Calculated properties

rev-vdW-DF2//r2SCAN+rVV10 predicts that HCl adsorbed on bare amorphous HfO2 (coverage 0.84 per nm², reacted: split into Cl (on Hf) and H (on O), 1 Cl-H bond opened) (remark: not checked against measurements; one small patch, and a learned potential made the glass; other products may be lower) has a reactive adsorption energy from the gas (negative if exothermic) of -2.42 eV.